- YPb₂ in Cmcm, No. 63: r²SCAN modulus of elasticity in shear 31 GPa, modulus of elasticity in tension 79 GPa
- Cu₃Al₂ in P-3m1, No. 164: r²SCAN modulus of elasticity in shear 55 GPa, modulus of elasticity in tension 144 GPa [measured: Cu3Al2 (δ): Young's modulus 174.4 GPa (indentation modulus, assumed Poisson ratio 0.30, diffusion couple layer, Berkovich nanoindentation)]
- Li4Zn2GeSi in P-6m2: r²SCAN modulus of elasticity in shear 44 GPa, modulus of elasticity in tension 101 GPa
- NiPtGe₂O₆ in Cmmm, No. 65: r²SCAN+U modulus of elasticity in shear 88.4 GPa, modulus of elasticity in tension 232 GPa
- CeIr2 in Fd-3m, no spin: PBE modulus of elasticity in shear 72 GPa, modulus of elasticity in tension 193 GPa
- manganese(IV) oxide in Pa-3, No. 205: r²SCAN modulus of elasticity in shear 165 GPa, modulus of elasticity in tension 412 GPa
- Y₃Mg₃BeSi₂ in P-62m, No. 189: r²SCAN modulus of elasticity in shear 55 GPa, modulus of elasticity in tension 131 GPa
- Cu4VCl7 in F-43m: r²SCAN+U modulus of elasticity in shear 5 GPa, modulus of elasticity in tension 15 GPa
- CaCuP in P63/mmc: r²SCAN modulus of elasticity in shear 57 GPa, modulus of elasticity in tension 139 GPa
- V₂FeB₂H in P4/mbm, No. 127: r²SCAN modulus of elasticity in shear 195 GPa, modulus of elasticity in tension 467 GPa
- Rb₄BaU₃O₁₂ in R-3m, No. 166: r²SCAN+rVV10 modulus of elasticity in shear 39 GPa, modulus of elasticity in tension 102 GPa
- caustic soda in Pnma, No. 62: r²SCAN+rVV10 modulus of elasticity in shear 20 GPa, modulus of elasticity in tension 51 GPa
- B2 MnNi in Pm-3m: r²SCAN modulus of elasticity in shear 69.6 GPa, modulus of elasticity in tension 181 GPa
- ScCo₂ in Fd-3m, No. 227, no spin: PBE modulus of elasticity in shear 71 GPa, modulus of elasticity in tension 185 GPa
- RbSi₂As₂ in C2/m, No. 12: r²SCAN modulus of elasticity in shear 27 GPa, modulus of elasticity in tension 66 GPa
- Pt₂CoSi in Fmmm, No. 69: r²SCAN modulus of elasticity in shear 81 GPa, modulus of elasticity in tension 217 GPa